trigonal Zr6CoAs2 (P31m), neutral Co_i defect, 27-atom cell, from the pure elements / r²SCAN+rVV10 / energy of formation: 1.63 eV
CrPd12Bi3 (P4/mmm), neutral Pd vacancy (site 1 of 5), 32-atom cell, from the pure elements / r2SCAN / energy of formation: 1.76 eV